crystal; space group; system; method; remark; magnetic moment [μB/atom]
Ta2VO6; P42/mnm; +2% biaxial strain in the (100) plane, other dimensions held; DFT-r2SCAN; not the ground state; 0.33